a-InGaZnO (In:Ga:Zn = 10:1:1), O atom (neighbours Ga at 1.86 Å (which has 4 O), In at 2.06 Å (5 O), In at 2.17 Å (3 O); 3.22 Å from the defect) at an O vacancy (charge 0; the missing O was bonded to 3 In; nearest metals In at 1.4 Å, In at 2.1 Å, In at 2.2 Å, In at 3.2 Å and In at 3.6 Å) by LAK ΔSCF on r²SCAN geometries (remark: not checked against measurements; a learned potential made the glass) => O 1s XPS binding energy shift vs. the mean over O atoms in the defect-free film 0.52 eV
molecular O2 interstitial defect in amorphous GaZnO (Ga/Zn = 5/1), at a site beside a void where it rests at charge 0 as a triplet O2 molecule, with O bonded to no metal, and O bonded to no metal, Fermi level at the conduction band minimum, against O2 gas by DFT (r2SCAN) (remark: a learned potential made the glass; not checked against measurements, and a related check on crystals missed; without dispersion; one site in one model) => formation energy of the defect in the 0 charge state 0.60 eV, formation energy of the defect in the -1 charge state -0.21 eV, formation energy of the defect in the -2 charge state -0.57 eV
β-Ga2O3 (C2/m), Nb incorporated on the Ga sublattice, octahedral Ga site, charge +2, no free-carrier scattering, averaged over directions by HSE06 (partly with r²SCAN force constants) + T-matrix and Boltzmann transport (remark: the same calculation in r2SCAN missed its lab check on dopants that give free carriers; the defect's scattering is probably a little low) => lattice thermal conductivity at 300 K for a defect concentration of 1 × 10¹⁷ cm⁻³ 16.2 W/mK, lattice thermal conductivity at 300 K for a defect concentration of 1 × 10¹⁸ cm⁻³ 16.2 W/mK, phonon thermal conductivity at 300 K and a defect density of 1 × 10¹⁹ cm⁻³ 15.8 W/mK, k_ph (300 K, defect conc. 1e20 cm⁻³) 13.5 W/mK, κ_lat(300 K) at a defect concentration of 1×10²¹ cm⁻³ 7.78 W/mK
oxygen vacancy in amorphous Ga–Zn–O (Ga:Zn = 1:2), 156-atom sample no. 4 by HSE06 (relaxed in HSE06) + transition-state theory with r²SCAN prefactors (remark: a learned potential made the glass; not checked against measurements) => log₁₀ D_eff (cm² s⁻¹) at 100 °C, accounting for trapping in charge state 0, with the Fermi level at the conduction-band minimum -28.3, log₁₀ D_eff (cm² s⁻¹) at 200 °C, accounting for trapping in charge state 0, with the Fermi level at the conduction-band minimum -22.2, log₁₀ D_eff (cm² s⁻¹) at 300 °C, accounting for trapping in charge state 0, with the Fermi level at the conduction-band minimum -18.3, log₁₀ D_eff (cm² s⁻¹) at 400 °C, accounting for trapping in charge state 0, with the Fermi level at the conduction-band minimum -15.5
AlN(0001), with NH2 on three in four of the top Al atoms and NH3 on the rest, carrying the product of Mo(CO)6 → Mo(CO)5* + CO, reaction Mo(CO)5* + H2 → Mo(CO)4(H2)* + CO, 1.00 nm² cell, gas at 10 Pa by transition-state theory on HSE06-D3(BJ)//r²SCAN+rVV10 (remark: not checked against measurements; a lower path may exist; the ligand could probably leave far faster unaided; the polar slab has an unscreened field; the saddle may be that of another motion) => log10 of the net turnover frequency in s⁻¹ at 150 °C, neglecting competing reactions -8.1, log10 of the net turnover frequency in s⁻¹ at 250 °C, neglecting competing reactions -5.1, log10 of the net turnover frequency in s⁻¹ at 350 °C, neglecting competing reactions -3.1, log10 of the net turnover frequency in s⁻¹ at 450 °C, neglecting competing reactions -1.7
CoCp(CO)2 adsorbed on Si0.5Ge0.5(100)-(2×1), with one Cl on each dimer atom, coverage 0.82 per nm², intact by RPBE-D3//r²SCAN+rVV10 (remark: not checked against measurements; one random arrangement of the alloy) => adsorption energy, defined as E(adsorbate/surface) − E(surface) − E(free adsorbate) -0.41 eV
reaction Ru(PF3)5(g) + 15/2 CH3OH(g) → Ru(s) + 15/2 CO(g) + 5 PH3(g) + 15 HF(g) by rev-vdW-DF2 (remark: this method missed its lab check, putting depositions too far uphill) => ΔE_rxn (electronic) 21.14 eV, ΔG at 200 °C with each gas at 1 bar 5.52 eV, ΔG at 300 °C with each gas at 1 bar 2.76 eV, ΔG at 400 °C with each gas at 1 bar 0.00 eV
isolated neutral Nb–Tl atom pair, lowest electronic state found, head-on collision, by centre-of-mass energy by scalar-relativistic r²SCAN (remark: not checked against measurements) => minimum approach distance at an energy of 300 eV 0.986 Å, minimum approach distance at an energy of 1000 eV 0.740 Å, minimum approach distance at an energy of 3000 eV 0.538 Å
amorphous In-Ga-Zn oxide (In:Ga:Zn = 2:3:1), O atom (bonded to 1 In, 1 Ga and 2 Zn; to 1 In, 1 Ga and 1 Zn without the defect; 2.85 Å from the defect) at an O vacancy (charge +2; the missing O was bonded to 2 Ga and 1 Zn; nearest metals Zn at 1.6 Å, Ga at 2.4 Å, Ga at 2.7 Å, Zn at 3.5 Å and Ga at 3.5 Å) by LAK on r²SCAN geometries (remark: such values missed their lab check; a learned potential made the glass) => ¹⁷O QCC (C_Q) -1.34 MHz
gas-phase dissociation Mo(cod)(CO)2 → Mo(cod)(CO) + CO, cod: 1,5-cyclooctadiene by ωB97M-V//ωB97X-D3(BJ) (remark: not checked against measurements) => BDE at 0 K 1.77 eV
isolated neutral Mo–La atom pair, lowest electronic state found, head-on collision, by centre-of-mass energy by scalar-relativistic r²SCAN (remark: not checked against measurements) => minimum approach distance at an energy of 300 eV 0.966 Å, minimum approach distance at an energy of 1000 eV 0.711 Å, minimum approach distance at an energy of 3000 eV 0.513 Å
bare TiSi2 (C54) (001), tricarbonyl(trimethylenemethane)ruthenium adsorbed on a full inhibitor layer of butylphosphonic acid (bound by BuPO3H2 → PC4H10O3* + H*; 3.8 per nm²), 1.57 nm² cell, gas at 10 Pa by transition-state theory on rev-vdW-DF2//r²SCAN+rVV10 (remark: not checked against measurements; the slab has a lower form; with estimated vibrations) => base-10 logarithm of the equilibrium fractional coverage of the intact adsorbate at 250 °C, without reactions -8.5